Computed values

formula	space group	system	theory	remark	result
isolated H⁰–Ga⁰ atom pair	-	lowest-energy state found, with respect to the isolated atoms	scalar-relativistic CCSD(T)	not checked against measurements	interaction energy at a separation of 0.25 Å 413.7 eV; interaction energy at a separation of 0.3 Å 266.7 eV; interaction energy at a separation of 0.35 Å 179.6 eV; interaction energy at a separation of 0.4 Å 125.8 eV; interaction energy at a separation of 0.45 Å 91.19 eV; interaction energy at a separation of 0.5 Å 68.00 eV
RhSi	Pnma, No. 62	unsupported nanowire of diameter 0.43 nm with its axis along [100], made, 6 atoms per unit cell, composition Rh₃Si₃, T = 300 K, transport along the wire axis	PBEsol on rescaled r2SCAN geometries	not checked against measurements; partly reconstructed from the ideal cut	conductance in the ballistic limit 1.00 G₀; Sharvin conductance per unit area 0.528 ×10¹⁵ S/m²; ballistic conductance per unit area relative to bulk 4.42; conductivity ratio σ/σ_bulk assuming equal, constant relaxation times 11.5
Al5W	P6322	randomly placed W vacancies, 6.2 per 100 lattice sites, or 38% of the W sites	GGA-PBEsol	-	D_calc 4.53 g/cc; volume dilatation referred to a perfect lattice of as many sites (uncertain by no less than 0.5 percentage points) 0.9 %
the aqueous oxidation of the Si-H bond of Si(OH)-H on an edge of a ten-atom cage cut from silicon and capped with H, as on a (100) face (a cluster model of silicon) by peracetic acid	-	3 further explicit waters, etchant at 1 mol/L, an alternative to the lowest path found, one-step oxidation	ωB97M-V/SMD//B3LYP-D4	this method missed its lab check; probably too high, as this functional overestimates saddles with a long O-O bond	Gibbs energy of activation at 25 °C taken as the largest increase from the reactants or any preceding minimum 125.5 kJ/mol
Cu	Fm-3m, No. 225	H bound to a monovacancy, H in 5-fold Cu coordination	RPBE on rescaled r2SCAN geometries	-	binding energy of interstitial hydrogen to the vacancy excluding ZPE (positive for attraction) 0.23 eV; H–vacancy binding energy (relative to interstitial H, positive for attraction, with r2SCAN ZPE correction) 0.23 eV
bare TiN(100)	-	full inhibitor layer of diethyl sulfide (bound by Et2S → C2H5S* + C2H5*), 1.78 nm² cell, 2.2 molecules per nm²	r2SCAN+rVV10	-	widest pinhole diameter upon removal of the most weakly adsorbed molecule 4.2 Å; fraction of surface area covered by the molecules' vdW spheres 0.86; diameter of the largest gap in the layer 1.8 Å; mean molecular height above the surface, measured to the topmost atom 4.5 Å
vacant O site near the boundary between non-crystalline HfO₂ and non-crystalline InGaZnO₄	-	2.4 Å into the amorphous InGaZnO4 from interface 1, total charge +2, reaction: H in the O vacancy + H on a nearby anion → the vacancy + H2	r2SCAN + transition-state theory with a kT/h prefactor	one path at one site in one model; not checked against measurements	log10 kf (kf in s⁻¹, ZPE-corrected) at 125 °C 3.0; log10 kf (kf in s⁻¹, ZPE-corrected) at 400 °C 7.3; common logarithm of the zero-point-corrected back-reaction rate in s⁻¹ at 125 °C 4.9; common logarithm of the zero-point-corrected back-reaction rate in s⁻¹ at 400 °C 8.4
a-In–Ga–Zn–O with cation ratio In:Ga:Zn = 2:1:1	-	In atom (bonded to 6 O; 2.91 Å from the defect) at interstitial H (charge +1; as a hydroxyl; nearest metals Zn at 2.4 Å, In at 2.6 Å, Zn at 2.6 Å, Ga at 2.7 Å and In at 2.8 Å)	LAK on r2SCAN geometries	such values missed their lab check, which had only other elements; a learned potential made the glass; includes a lasting rearrangement of the glass	¹¹⁵In quadrupolar coupling constant C_Q 252 MHz
single Bi atom on S-deficient freestanding monolayer 1H-NbS₂, one S atom removed from the top surface	-	at the top of the penetration barrier	rev-vdW-DF2	-	deformation energy, E_def, of the 2D sheet 5.58 eV
isolated Na⁰–Sc⁰ atom pair	-	different orbitals for different spins, lowest state found	scalar-relativistic r2SCAN	-	number of unpaired electrons (nα − nβ) at r = 0.45 Å 2; number of unpaired electrons (nα − nβ) at r = 0.5 Å 2; number of unpaired electrons (nα − nβ) at r = 0.6 Å 2; number of unpaired electrons (nα − nβ) at r = 0.7 Å 2; number of unpaired electrons (nα − nβ) at r = 0.8 Å 2; number of unpaired electrons (nα − nβ) at r = 0.9 Å 2
InSb	F-43m, No. 216	coherent twin boundary with (111) as the twin plane, rotational twin, out-of-plane strain of −3%, with the work done against the resulting stress, held constant, included	HSE06 on r2SCAN geometries	-	fault-induced potential step ΔV (electron potential energy), crossing towards the cation face 0.003 eV
Si dangling bond backed by three C near the nitrided SiO₂/4H-SiC interface on the polar faces	-	0.7 Å into the 4H-SiC from interface 1, the Si face, (0001), of 4H-SiC against nitrided SiO2, total charge 0, reaction: Si• + HF → Si-F + H	HISS + transition-state theory with a kT/h prefactor	one path at one site in one model; the reactants have a lower arrangement; not checked against measurements	log10 kf (kf in s⁻¹, ZPE-corrected) at 125 °C 1.0; log10 kf (kf in s⁻¹, ZPE-corrected) at 400 °C 6.1